According to N12, the (10-10) face of Rh2Ga2Ge (space group P-3m1, trigonal) (14.3 Å film) has a N(E) within ~0.2 eV of EF of 0.547 states/eV per atom. At the DFT (PBEsol) level, Pb2CN2BrCl (space group Cm, monoclinic) shows a bulk modulus B0 of 36 GPa. According to SevenNet-0 (machine-learned potential), Sc4TiO4Se4 (space group C2/m, monoclinic) has a ΔEf of -2.51 eV/atom. According to HSE06 hybrid DFT, BaMnP2Se8 (space group P-3, trigonal) has a net magnetic moment μ of 0.25 μ_B/atom. At the r2SCAN meta-GGA level, the (110) surface of Nb4VC5 (space group C2/m) (5.9 Å film) shows a WF of 3.69 eV. According to r2SCAN+SOC, Ta substituting for Nb in Nb2IrRh (space group P4/mmm, tetragonal) (1 in 16) (remark: doubtful: it includes the strain energy of another functional's geometry) has a substitution energy E_sub of -0.14 eV. According to vdW-DF2, L12 CrNi3 (space group Pm-3m) has a N(E) within ~0.4 eV of EF of 1.396 states/eV per atom, a degree of spin polarisation around EF of 59.96 % and a maximum site-projected spin moment of 2.264 Bohr magnetons. At the DFT-LDA level, U2RuC2 (space group I4/mmm) shows a net magnetic moment μ of 0.00 μ_B/atom. At the r2SCAN meta-GGA level, GaScInN3 (space group Cc, monoclinic) shows a volume per atom of 13.8 Å3/atom. At the r2SCAN+rVV10 level, BaCrS2 (space group P4/nmm) shows a N(E) within ~0.2 eV of EF of 0.148 states/eV per atom, a degree of spin polarisation around EF of 99.87 % and a maximum site-projected spin moment of 3.461 Bohr magnetons. According to HSE06 hybrid DFT, SrMg6Sn2 (space group P4/mmm, tetragonal) (remark: doubtful) has a N(E) within ~0.4 eV of EF of 0.306 states/eV per atom. According to HSE06 hybrid DFT, the (110) surface of BaCuSn (space group C2/m) (8.3 Å film) has a WF of 2.50 eV. According to r2SCAN meta-GGA, Cr substituting for Al in Ti3AlC (space group R-3m, rhombohedral) (1 in 7) has a N(E) within ~0.4 eV of EF of 0.587 states/eV per atom. According to PET-OMAD-S (machine-learned potential), the (100) face of Cs3Ag2Cl3Br2 (space group I4/mmm, tetragonal) (7.7 Å film) has a γ_surf of 0.15 J/m2. According to PET-MAD-S 1.6 (machine-learned potential), La2HfZrPt2 (space group Ibam, orthorhombic) has a ΔEf of -0.91 eV/atom. At the HSE06 hybrid DFT level, a (100) slab of Zr2Ni2Sb (about 10 Å thick (on the ordered crystal's own axes), with Co for the outermost Ni) shows a theoretical band gap of 0.00 eV. According to r2SCAN meta-GGA, Sr substituting for La (14-fold site) in La5AgPb3 (space group P63/mcm, hexagonal) (1 in 20) has an a-axis length of 9.829 Å, a c lattice constant of 7.051 Å, an average bond length at the dopant site (14 nearest neighbors) of 3.779 Å and a relative change in mean atomic volume of 0.431 %. According to DFT (PBEsol), a neutral S vacancy in Cd4SSe3 (space group C2/m) (32-atom cell, from the pure elements) (remark: doubtful: it relaxed to a cell whose proportions differ from the given one's by over 8%) has an E_form of 1.65 eV. At the r2SCAN meta-GGA level, InAlS2 (space group I4/mcm) shows a N(E) within ~0.4 eV of EF of 0.084 states/eV per atom. According to DFT (PBEsol), Ce substituting for Y in YCoGe (space group P4/nmm, tetragonal) (1 in 8) has a N(E) within ~0.4 eV of EF of 1.061 states/eV per atom, a degree of spin polarisation around EF of 11.27 %, a net μ_spin per cell of 2.85 Bohr magnetons and a maximum site-projected spin moment of 0.456 Bohr magnetons. According to HSE06 hybrid DFT, the (010) surface of YScIn2N4 (space group P21/m) (5.0 Å film) has a theoretical minimum vertical band gap of 1.749 eV. At the DFT (PBEsol) level, the (001) face of CoAl (space group P213, cubic) (9.1 Å film) shows a N(E) within ~0.2 eV of EF of 0.941 states/eV per atom, a degree of spin polarisation around EF of -50.94 % and a maximum site-projected spin moment of 0.936 Bohr magnetons. According to SevenNet-l3i5 (machine-learned potential), a neutral Ru vacancy (8-fold site) in Ru2CoNi2Al3 (space group R3m) (32-atom cell, from the pure elements) has an E_form of 0.64 eV. According to DFT-LDA, a neutral Mo-on-Nb antisite (site 2 of 2) in ZrNb2MoS8 (space group P3m1) (36-atom cell) has a N(E) within ~0.4 eV of EF of 0.471 states/eV per atom and a maximum site-projected spin moment of 0.000 Bohr magnetons.